Hf(MeCp)2Me(OMe) adsorbed on bare α-MoO3(010), non-dissociative adsorption, θ = 0.77 nm⁻² / r²SCAN+rVV10 (remark: electrons probably enter the slab's conduction band, so it's sensitive to the cell and method; at best metastable, as a reacted form is lower in r2SCAN+rVV10) / adsorbate charge state from Bader charge analysis (net charge, electron gain negative) 1.54 e / adsorbate-induced shift of the vacuum level -2.75 eV
CH3CH2CH adsorbed on Si-terminated HfSi(210) (axes b < c < a) / rev-vdW-DF2 / sum of net atomic Bader charges over the adsorbate -1.18 e / work function shift on adsorption at 1 adsorbate per 1.07 nm² -0.46 eV / maximum harmonic vibrational wavenumber of the adsorbate 3015 cm^-1
adsorbed CCHCO on Ru(0001) / rev-vdW-DF2 / sum of net atomic Bader charges over the adsorbate -1.06 e / work function shift on adsorption at 1 adsorbate per 1.02 nm² -0.02 eV / maximum harmonic vibrational wavenumber of the adsorbate 3031 cm^-1
adsorbed CoCl on Co(0001) / rev-vdW-DF2 / sum of net atomic Bader charges over the adsorbate -0.12 e / work function shift on adsorption at 1 adsorbate per 0.85 nm² 0.82 eV / maximum harmonic vibrational wavenumber of the adsorbate 437 cm^-1
N2O(ads) on bare cubic-phase TaN(100), distorted, non-dissociative adsorption, θ = 0.65 nm⁻² / r²SCAN+rVV10 (remark: the thin slab distorts; the surface is metastable, as it has a lower form; at best metastable, as a reacted form is lower in r2SCAN+rVV10) / adsorbate charge state from Bader charge analysis (net charge, electron gain negative) -1.71 e / work function change upon adsorption 0.67 eV
HCOOH(ads) on O-precovered Mo(110) with an O areal density of 6.2 × 10^14 cm⁻², slab cell with a surface area of 1.12 nm² / rev-vdW-DF2 (remark: the layer rearranges into a higher form than its reference, and a lower one may exist) / sum of net atomic Bader charges over the adsorbate -0.85 e / adsorption-induced work function change -0.26 eV / maximum harmonic vibrational wavenumber of the adsorbate 3215 cm^-1
ZnEt2 adsorbed on a free monolayer of MoS2, non-dissociative adsorption, θ = 0.72 nm⁻² / r²SCAN+rVV10 / adsorbate charge state from Bader charge analysis (net charge, electron gain negative) 0.00 e / adsorbate-induced shift of the vacuum level -0.05 eV
NH2 adsorbed on the clean C54 TiSi2(001) surface, non-dissociative adsorption, θ = 0.64 nm⁻² / r²SCAN+rVV10 (remark: the thin slab distorts; the surface is metastable, as it has a lower form) / adsorbate charge state from Bader charge analysis (net charge, electron gain negative) -0.79 e / work function change upon adsorption -0.24 eV / modulus of the adsorbate's Hirshfeld-projected spin magnetic moment 0.00 Bohr magnetons
InMe3 adsorbed on W(110), with half a layer of O in threefold hollows (2×1), coverage 0.88 per nm², intact / r²SCAN+rVV10 (remark: at best metastable, as a reacted form is lower in r2SCAN+rVV10) / adsorbate charge state from Bader charge analysis (net charge, electron gain negative) 0.02 e / work function change upon adsorption -0.12 eV
NiCp adsorbed on Al/Ni-terminated NiAl(110) precovered with 12.2 Al per nm², slab cell with a surface area of 1.64 nm² / rev-vdW-DF2 / sum of net atomic Bader charges over the adsorbate -2.58 e / adsorption-induced work function change -0.40 eV / maximum harmonic vibrational wavenumber of the adsorbate 3122 cm^-1
NH2 on clean Ti(0001), non-dissociative adsorption, θ = 0.84 nm⁻² / r²SCAN+rVV10 (remark: the slab's magnetism is unchecked; the slab's magnetism is probably much exaggerated; at best metastable, as a reacted form is lower in r2SCAN+rVV10; some Bader basins are ill defined) / adsorbate charge state from Bader charge analysis (net charge, electron gain negative) -0.73 e
adsorbed Ir(CH2CHCH2)2(CH2CHCH) on Ir(211) / rev-vdW-DF2 (remark: some starts fell apart, so it may be short-lived) / sum of net atomic Bader charges over the adsorbate -0.36 e / work function shift on adsorption at 1 adsorbate per 1.82 nm² -0.77 eV / maximum harmonic vibrational wavenumber of the adsorbate 3037 cm^-1